Formula  Symmetry  System  Method  Remark  Result
NbC  Fm-3m  Au migration by the vacancy mechanism, on C's site, paired with a vacancy of C  RPBE on r2SCAN geometries  not checked against measurements; the ideal crystal is unstable in this method; activation energies built on it missed their lab check  migration barrier (in all three dimensions) 3.12 eV; top of the highest hop in which the guest moves (above the lowest guest-vacancy pair) 2.91 eV
cubic Y2O3  Ia-3  Al on Y's site, charge -1, spin 1/2, on the Y site with 6 O at a mean 2.28 Å, about C1 symmetry, nucleus: Y with 6 O at 2.22 to 2.47 Å, with the most spin  r2SCAN on HSE06 geometries  hardly checked against measurements for such a metal; the orbital term is left out, and may be large; the isotropic part lacks core polarization  isotropic ⁸⁹Y hyperfine coupling a -59.9 MHz; axial ⁸⁹Y hyperfine coupling b (A∥ = a + 2b) -3.23 MHz